Computed values

DFT-PBEsol predicts that Ir substituting for Co in Ti4CoAl3 [Cm] (1 in 5) has a DOS near E_F (about ±0.4 eV) of 0.943 states/eV per atom. HISS predicts that a (1 0 0)-oriented orthorhombic Ag₃AsS₄ surface [Pmn2₁, No. 31] (3.9 Å thick film) has a CBM depth below vacuum of 3.26 eV. DFT-PBEsol gives rhombohedral ZnCu₂IrSc₄ [R3̄m, No. 166] (remark: without LO-TO splitting) a highest phonon wavenumber at q = 0 (without LO–TO splitting) of 254 cm⁻¹. DFT-r2SCAN predicts that a (0 0 1)-oriented monoclinic PbY₂Te₄ surface [C2/m, No. 12] (6.8 Å thick film) has a calculated E_gap of 0.48 eV. DFT-PBEsol gives a (1 0 0)-oriented tetragonal CoRhRu surface [I4mm, No. 107] (9.2 Å thick film) a ⟨d_NN⟩ of 2.473 Å, an extent of the slab's atomic coordinates along the surface normal of 7.695 Å and a shortest interatomic distance of 2.406 Å. PET-MAD-S 1.6 (machine-learned potential) predicts that rhombohedral GaVO₂ [R3̄m, No. 166] has a bulk elastic modulus of 180 GPa. DFT-PBEsol predicts that NiCu3 [P-6m2] has a total magnetic moment per atom of 0.00 μB per atom. DFT (LDA) predicts that rhombohedral Y₃C₂ [R3̄m, No. 166] has a DOS near E_F (about ±0.2 eV) of 0.372 states/eV per atom. PET-OMat-S (machine-learned potential) gives a (1 0 1)-oriented tetragonal NiNb surface [P4/mmm, No. 123] (13.2 Å thick film) a surface energy σ of 2.03 J m-2. HSE06+D3 predicts that a nanosheet of monoclinic CdPbI₄ [C2/m, No. 12] (1L) (remark: doubtful) has an electron effective mass m* of 0.71 m_e. DFT-r2SCAN gives an Ag substitutional on Au in tetragonal Bi₂AuLa [P4/nmm, No. 129] (1/8 substitution) a DOS near E_F (about ±0.4 eV) of 0.361 states/eV per atom. vdW-DF2 gives MnPd10 [C2/m] a DOS near E_F (about ±0.4 eV) of 1.433 states/eV per atom, a spin polarization near the Fermi level of 7.01 % and a highest spin magnetic moment among all atomic sites of 3.797 Bohr magnetons. DFT-r2SCAN gives a neutral Te vacancy defect in trigonal PtSc₆Te₂ [P31m, No. 157] (vs. pure elements, 27 atoms/cell) a defect formation enthalpy ΔH_f of 4.36 eV. DFT-PBEsol predicts that a (0 1 0)-oriented monoclinic GaPtLa₂ surface [P2₁/m, No. 11] (6.5 Å thick film) has an E_vac − E_F of 3.18 eV. DFT-HSE06 gives a Ca substitutional on Ba in monoclinic CuIrBa [C2/m, No. 12] (1/12 substitution) a DOS near E_F (about ±0.4 eV) of 0.278 states/eV per atom. r2SCAN+SOC predicts that a neutral Ag vacancy in AgCu3Al2 [P3m1] (54-atom cell, from the pure elements) (remark: doubtful: it includes the strain energy of another functional's geometry) has a defect formation enthalpy ΔH_f of 0.48 eV. DFT (LDA) gives a (1 1 0)-oriented tetragonal Al₂VTi surface [P4/mmm, No. 123] (3.8 Å thick film) a total magnetic moment per atom of 0.14 μB per atom. DFT-r2SCAN gives tetragonal AgCaAsO₄ [I4̄, No. 82] (remark: doubtful: it includes the strain energy of another functional's geometry) a heat of formation of -1.75 eV per atom. DFT-r2SCAN gives a (0 0 1)-oriented orthorhombic TlI₃ surface [Pnma, No. 62] (4.8 Å thick film) a CBM depth below vacuum of 4.26 eV. DFT-r2SCAN gives a (1 0 0)-oriented monoclinic Zn₂SiF₈ surface [C2/m, No. 12] (8.7 Å thick film) a CBM depth below vacuum of 3.72 eV. r2SCAN-L gives tetragonal Ni₂VSi₃ [P4̄m2, No. 115] a DOS near E_F (about ±0.4 eV) of 0.635 states/eV per atom. GAM gives a neutral Nb interstitial in Ta2Nb3C4 [C2/m] (27-atom cell) a DOS near E_F (about ±0.4 eV) of 0.388 states/eV per atom. DD-r2SCANH+SOC predicts that a Ge substitutional on Si in tetragonal Cu₂MgSiTe₄ [I4̄2m, No. 121] (1/4 substitution) has a calculated largest spacing between adjacent energy levels near the Fermi level of 1.006 eV and a calculated electronic gap between occupied and empty levels of 1.006 eV. HSE12 predicts that a (0 1 0)-oriented monoclinic WBa₃O₆ surface [C2/m, No. 12] (12.1 Å thick film) (remark: doubtful: it includes the strain energy of another functional's geometry) has a surface energy σ of 0.64 J m-2.